Simulation summary

crystal, space group, theory, result, experimental value
Li4Mg4Si3, "Immm, #71", r2SCAN, density 1.79 g/cm³; cohesive energy 2.71 eV/atom, -
CsGaI4, "I-4, #82", r²SCAN+rVV10, density 4.55 g/cm³; energy above competing phases -77 meV/atom; cohesive energy 2.64 eV/atom, -
CaRhIr, "Imma, #74", r²SCAN+rVV10, density 10.61 g/cm³; energy above competing phases 7 meV/atom; cohesive energy 5.67 eV/atom; states at Fermi level 0.83 per eV per atom, -
CsHgBi, "P63/mmc, #194", r²SCAN+rVV10, density 7.18 g/cm³; energy above competing phases -33 meV/atom; cohesive energy 1.77 eV/atom; states at Fermi level 0.07 per eV per atom, -
CuMoF6, P-1, r²SCAN+U, density 4.41 g/cm³; energy above competing phases -25 meV/atom, -
ThSeS, Pnma, r2SCAN, density 7.94 g/cm³; energy above competing phases -65 meV/atom; cohesive energy 6.03 eV/atom, -
K3InAl4Te8, "Cc, #9", r2SCAN, density 3.96 g/cm³; cohesive energy 3.18 eV/atom, -
BaOs2Sb2, "I4/mmm, #139", r²SCAN+rVV10, density 10.43 g/cm³; energy above competing phases 418 meV/atom; cohesive energy 5.13 eV/atom; states at Fermi level 0.34 per eV per atom, -
K4CdP2, "R-3m, #166", r²SCAN+rVV10, density 2.22 g/cm³; energy above competing phases -46 meV/atom; cohesive energy 2.19 eV/atom, -
CoPtO2 delafossite, -, r²SCAN+rVV10, density 11.72 g/cm³; energy above competing phases -124 meV/atom; cohesive energy 5.32 eV/atom; states at Fermi level 0.10 per eV per atom, -
2H-LiNbS2, "P63/mmc, #194", r²SCAN+rVV10, density 4.34 g/cm³; energy above competing phases -66 meV/atom; cohesive energy 5.16 eV/atom, -
Na2SnF6, "Fddd, #70", r²SCAN+rVV10, density 3.36 g/cm³; energy above competing phases 43 meV/atom; cohesive energy 4.16 eV/atom, Na2SnF6 (tetragonal): density = 3.64 g/cm³